With transition-state theory on PBEsol with r2SCAN+rVV10's prefactor, we obtain for an isolated Mn adatom on Cu(110) under 1.5% biaxial compressive strain (remark: not checked against measurements) a hopping rate per path in the second easiest direction at 25 °C of 1.6e-08 s⁻¹, a hopping rate per path in the second easiest direction at 100 °C of 0.00020 s⁻¹, a hopping rate per path in the second easiest direction at 250 °C of 9.1 s⁻¹ and a hopping rate per path in the second easiest direction at 400 °C of 3500 s⁻¹.
Calculations on an individual Zn atom on the (211) surface of W with transition-state theory on PBEsol (remark: the same calculation in r2SCAN+rVV10 missed its lab check on barriers) yield a hopping rate per path in the second easiest direction at 25 °C of 0.00012 s⁻¹, a hopping rate per path in the second easiest direction at 100 °C of 0.25 s⁻¹, a hopping rate per path in the second easiest direction at 250 °C of 1600 s⁻¹ and a hopping rate per path in the second easiest direction at 400 °C of 200000 s⁻¹.
With transition-state theory on rev-vdW-DF2 with r2SCAN+rVV10's prefactor, we obtain for a single H atom adsorbed on clean InAs(110) (remark: the same calculation in r2SCAN+rVV10 missed its lab check on barriers) a hopping rate per path in the second easiest direction at 25 °C of 0.0090 s⁻¹, a hopping rate per path in the second easiest direction at 100 °C of 11 s⁻¹, a hopping rate per path in the second easiest direction at 250 °C of 36000 s⁻¹ and a hopping rate per path in the second easiest direction at 400 °C of 3.4e+06 s⁻¹.
Calculations on an individual C atom on the (110) surface of Al with transition-state theory on r2SCAN+rVV10 (remark: this method missed its lab check on barriers; the prefactor is assumed, and may be tenfold off) yield a hopping rate per path in the second easiest direction at 25 °C of 8.8 s⁻¹, a hopping rate per path in the second easiest direction at 100 °C of 2600 s⁻¹, a hopping rate per path in the second easiest direction at 250 °C of 1.9e+06 s⁻¹ and a hopping rate per path in the second easiest direction at 400 °C of 7.9e+07 s⁻¹.
Calculations on an individual Ta atom on the (10-10) surface of Ru with transition-state theory on RPBE with PBEsol's prefactor (remark: the same calculation in r2SCAN+rVV10 missed its lab check on barriers; the slab's magnetism may be an artefact) yield a hopping rate per path in the second easiest direction at 25 °C of 1.1e-09 s⁻¹, a hopping rate per path in the second easiest direction at 100 °C of 1.9e-05 s⁻¹, a hopping rate per path in the second easiest direction at 250 °C of 1.3 s⁻¹ and a hopping rate per path in the second easiest direction at 400 °C of 610 s⁻¹.